- RbInH<sub>4</sub> (I4<sub>1</sub>/a): PBEsol atomic volume 17.7 A^3/atom
- Lu6PtCl10 (#2): r²SCAN+rVV10 atomic volume 26.0 A^3/atom
- tungsten oxytetrabromide (I4): r²SCAN+rVV10 atomic volume 26.2 A^3/atom
- CsIO2 (Amm2): r²SCAN+rVV10 atomic volume 23.5 A^3/atom
- Pt<sub>2</sub>PbSb (P-6m2): r²SCAN atomic volume 21.6 A^3/atom
- CsNaPdP<sub>2</sub> (Cmcm): r²SCAN+rVV10 atomic volume 24.8 A^3/atom
- Bi<sub>4</sub>Ti<sub>2</sub>SnO<sub>12</sub> (R3): r²SCAN atomic volume 13.2 A^3/atom
- Ni<sub>3</sub>GeTe<sub>2</sub> (P6<sub>3</sub>/mmc): PBEsol atomic volume 17.7 A^3/atom